Within hybrid DFT (HSE06), MgCdZnAs2 (I41/acd) is found to have a calculated band-gap energy of 0.95 eV.
Within DFT (r2SCAN), Al2Se3 (R-3c) is found to have a magnetization M of 0.00 μB/atom.
SnGeTe₂ (R3m, rhombohedral) was studied in HSE06 with spin-orbit coupling where it matters, over all directions, where its CBM effective mass equals 0.18 m_0.
Within DFT (r2SCAN), lanthanum oxytelluride (P-3m1, trigonal) (temperature: 300) is found to have a c-axis phonon thermal conductivity κph at room temperature (Boltzmann transport equation, r²SCAN meta-GGA) of 8.99 W m-1 K-1.
Within r²SCAN, Reuss's bound at 300 K, Gd₃ScO₆ (Cmc2₁, orthorhombic) is found to have a r2SCAN-calculated K_Reuss at room temperature of 135.2 GPa.
BeAlAsSe (R3m, rhombohedral) was studied in r²SCAN+rVV10, where its V/N equals 20.1 A^3/atom.
CsVN2 (Fd-3m) (temperature: 300) was studied in DFT (r2SCAN), where its lattice contribution to the thermal conductivity at room temperature, maximized over direction (Boltzmann equation, r2SCAN functional) equals 8.47 W m-1 K-1, its lattice contribution to the thermal conductivity at room temperature (directional average, single isotope per element, r2SCAN + BTE) equals 8.47 W m-1 K-1, its four-phonon scattering rate of heat-carrying phonons normalized to their total rate at room temperature (Boltzmann equation, r2SCAN functional) equals 13.0 %, its MFP below which phonons contribute 50% of κ_lat at room temperature (r²SCAN, BTE) equals 5.9 nm, its lattice thermal conductivity along the a axis at room temperature from the Boltzmann transport equation with r2SCAN equals 8.47 W m-1 K-1 and its κL along b at room temperature (r2SCAN, phonon BTE) equals 8.47 W m-1 K-1.
Within DFT (r2SCAN), Cd₂Sn₂GeTe₃Se₂ (R3m, rhombohedral) is found to have a modulus of rigidity of 17 GPa and a Young's modulus E of 45 GPa.